First-principles data

MnGa2S4 (space group I-4) (spins alternating (001) planes) was studied in PBE, where its maximum local spin moment equals 4.251 μB. Pd4Ir4GeSi7 (space group #6) was studied in PET-OMat-S (machine-learned potential), where its GH equals 73.24 GPa, its Young's modulus (Voigt–Reuss–Hill average) equals 192.5 GPa, its νH equals 0.314, its longitudinal sound velocity vl (polycrystalline) equals 5.169 km s⁻¹, its aggregate shear-wave velocity VS equals 2.690 km s⁻¹ and its Debye temperature from elastic wave velocities equals 363.3 K. Co3Rh (space group #65) (+1.5% [001]/[010] shear strain) was studied in MACE-MPA-0 (machine-learned potential), where its elastic strain energy equals 1.173 meV atom⁻¹ and its shearing stress (τ) equals 2.085 GPa. Within PBEsol, CoW2B2 (space group #71) (+0.5% axial strain in the [100] direction) is found to have a largest B–ligand distance in the first coordination shell of 2.068 Å and an average lateral strain of -0.150 %. AlN (space group #187) was studied in HSE06@PBE, where its calculated energy band gap equals 1.25 eV. As measured, AlN (P63mc) has a band gap of 6.1 eV (direct). Within MACE-MPA-0 (machine-learned potential), a free-standing 2D crystal of SnPbO2 (in-plane uniaxial ε = +2%, ⊥ shortest lattice translation, other dimensions kept constant) is found to have an elastic strain energy of 1.471 meV atom⁻¹ and a uniaxial stress as force per unit width (positive for tension) of 0.585 N/m. Within PBEsol, Li3SbTe4 (space group #221) (remark: without LO-TO splitting) is found to have a highest optical phonon frequency at Γ of 284 cm-1. Within LDA, Zr2HfSiO8 (space group #82) is found to have a mh* (harmonic average over directions) of 2.027 mₑ. Within GW (G0W0 from PBE), ZnMgO2 (space group #156) (+2% biaxial strain parallel to (10-10)) is found to have a calculated energy band gap of 3.22 eV. In the lab, Mg0.5Zn0.5O (alloy) shows a band gap of 4.5 eV (film). hexagonal MoP (-2% biaxial strain parallel to (0001)) was studied in PBE, where its out-of-plane strain normal to (0001) equals 1.321 %. Within r2SCAN, GeTi2O4 (space group #227) (remark: doubtful: it includes the strain energy of another functional's geometry) is found to have an E_f of -2.37 eV per atom. Within PBEsol, SrCaCd2O4 (space group P4/mmm) is found to have an electronic density of states near the Fermi level (within about 0.2 eV) of 0.100 states/eV per atom.